## Pb at the Σ9 symmetric tilt grain boundary with [1-10] tilt axis and (221) habit plane in fcc Au, one solute per 0.77 nm² of boundary area
r²SCAN results
remark: this method missed its lab check
minimum segregation energy over all sites, relative to a substitutional site in bulk Au (negative if bound): -0.53 eV

## regular Si-O bond near the interface of HfO2/SiO2 on Si0.75Ge0.25(001) strained to Si, 0.5 Å into the amorphous SiO2 from interface 1, the upper (001) face of Si0.75Ge0.25 against SiO2, total charge 0, reaction: Si-O + NH3 → Si-NH2 + H-O
HISS results
remark: one path at one site in one model; may include a change elsewhere in the stack; the products have a lower arrangement; not checked against measurements
activation energy of the reverse reaction: 0.69 eV
reaction energy, ΔE: 2.44 eV

## reaction Ru(cymene)* → Ru(cyclo[C(CH(CH2)(CH3))CHCHC(CH3)CHCH])* + H* on Ru(10-15), cymene: p-cymene
rev-vdW-DF2 results
remark: this method missed its lab check
reaction barrier measured from the adsorbed reactant: 0.41 eV

## 8-formula-unit anatase TiO2 cell containing 1 W_Ti and 2 N_O, most stable of the configurations considered, cell and ions relaxed without stress, Cm (No. 8), a ≤ b along the ideal anatase axes
LDA results
remark: not checked against measurements; includes local shifts around the defects
average Ti polar off-centering along a: 0.000 Å
average polar displacement of Ti along b: 0.006 Å
average Ti polar off-centering along c: 0.004 Å
point-charge polarization with formal ionic charges: 7.9 μC cm⁻²